formula, symmetry, method, electron effective mass m* [m_0]
CaLi2SiSe4, I-4, OFR2, 0.71